Q: What does r²SCAN give for an unsupported 1.18-nm-thick nanosheet with (111) faces, made of Mo (Im$\bar{3}$m) (13 atomic layers thick, [10$\bar{1}$] transport at 300 K, states projected onto atom-centered spheres)?
A: The share of the ballistic conductance (layer 7 from the top) is 4.8 %.

Task: estimate the r²SCAN result for an unsupported 1.72-nm-thick nanosheet with (110) faces, made of PtAl (P2$_{1}$3) (film of 30 atomic layers, two Al-terminated surfaces cut 0.65 Å above the underlying Al/Pt layer, conduction along [001] at 300 K, site-projected using atomic spheres).
Answer: share of the ballistic conductance (layer 25 from the top, Al) 0.7 %, share of the ballistic conductance (layer 26 from the top, Al/Pt) 5.3 %, share of the ballistic conductance (layer 27 from the top, Pt) 4.7 %, share of the ballistic conductance (layer 28 from the top, Pt) 6.5 %, share of the ballistic conductance (layer 29 from the top, Al/Pt) 7.3 % and share of the ballistic conductance (layer 30 from the top, Al) 1.5 %

Task: estimate the r²SCAN result for an unsupported 0.76-nm-thick nanosheet with (110) faces, made of Cu (Fm$\bar{3}$m) (6 atomic layers thick, top surface covered by an ordered chlorine overlayer at 5.5 atoms nm⁻², T = 300 K, current ∥ [1$\bar{1}$0], from atomic-sphere projections).
Answer: share of the ballistic conductance (layer 6 from the top) 16.0 %

Q: What does r²SCAN give for an unsupported 1.12-nm-thick nanosheet with (111) faces, made of RuAl (Pm$\bar{3}$m) (13-atomic-layer slab, Al termination on both surfaces, ordered N overlayer adsorbed on the upper one at a coverage of 6.5 atoms/nm², 300 K, current ∥ [10$\bar{1}$], atomic-sphere projection) (remark: the adsorbed layer is unstable against desorbing as molecules)?
A: The share of the ballistic conductance (layer 6 from the top, Ru) is 13.6 %, the share of the ballistic conductance (layer 7 from the top, Al) is 0.3 %, the share of the ballistic conductance (layer 8 from the top, Ru) is 14.9 %, the share of the ballistic conductance (layer 9 from the top, Al) is 0.5 %, the share of the ballistic conductance (layer 10 from the top, Ru) is 16.4 % and the share of the ballistic conductance (layer 11 from the top, Al) is 0.6 %.

Q: What does r²SCAN give for an unsupported 0.72-nm-thick nanosheet with (100) faces, made of NiAl (Pm$\bar{3}$m) (5-atomic-layer slab, Al termination on both surfaces, ordered H overlayer adsorbed on the upper one at a coverage of 6.1 atoms/nm², 300 K, current ∥ [010], atomic-sphere projection)?
A: The share of the ballistic conductance (on the adsorbed H) is 0.1 %, the share of the ballistic conductance (layer 1 from the top, Al) is 4.7 %, the share of the ballistic conductance (layer 2 from the top, Ni) is 41.5 %, the share of the ballistic conductance (layer 3 from the top, Al) is 3.8 %, the share of the ballistic conductance (layer 4 from the top, Ni) is 43.6 % and the share of the ballistic conductance (layer 5 from the top, Al) is 6.3 %.

Task: estimate the r²SCAN result for an unsupported 0.77-nm-thick nanosheet with (100) faces, made of NiSi (Pnma) (conduction along [010] at 300 K, partitioned by atomic-sphere projection weights, slab of 12 atomic layers cleaved to leave Si 0.87 Å above the underlying Ni plane on each face, ordered array of 5.4 N adatoms per nm² on the upper face) (remark: partly reconstructed from the ideal cut).
Answer: share of the ballistic conductance (on the adsorbed N) 4.5 %, share of the ballistic conductance (layer 1 from the top, Si) 1.6 %, share of the ballistic conductance (layer 2 from the top, Ni) 15.0 %, share of the ballistic conductance (layer 3 from the top, Ni) 10.8 %, share of the ballistic conductance (layer 4 from the top, Si) 2.6 % and share of the ballistic conductance (layer 5 from the top, Si) 2.6 %

Q: What does r²SCAN give for an unsupported 3.99-nm-thick nanosheet with (111) faces, made of CoSi$_{2}$ (Fm$\bar{3}$m) (39-atomic-layer slab, Si-terminated on both sides, unrelaxed spacing of 0.77 Å to the subsurface Co layer, T = 300 K, transport along [10$\bar{1}$], projected onto atomic spheres)?
A: The share of the ballistic conductance (layer 7 from the top, Si) is 0.8 %, the share of the ballistic conductance (layer 8 from the top, Co) is 5.9 %, the share of the ballistic conductance (layer 9 from the top, Si) is 0.7 %, the share of the ballistic conductance (layer 10 from the top, Si) is 0.8 %, the share of the ballistic conductance (layer 11 from the top, Co) is 5.6 % and the share of the ballistic conductance (layer 12 from the top, Si) is 0.8 %.

Task: estimate the r²SCAN result for an unsupported 1.78-nm-thick nanosheet with (111) faces, made of Ir (Fm$\bar{3}$m) (8 atomic layers thick, top surface covered by an ordered oxygen overlayer at 7.8 atoms nm⁻², T = 300 K, current ∥ [10$\bar{1}$], from atomic-sphere projections).
Answer: share of the ballistic conductance (layer 6 from the top) 11.1 %, share of the ballistic conductance (layer 7 from the top) 13.6 % and share of the ballistic conductance (layer 8 from the top) 15.7 %

Q: What does r²SCAN give for a free-standing 0.44 nm thick (110) film of Ag (Fm-3m) (3 atomic layers, 300 K, current along [1-10], by projection on atomic spheres)?
A: The share of the ballistic conductance (layer 1 from the top) is 33.8 % and the share of the ballistic conductance (layer 2 from the top) is 32.4 %.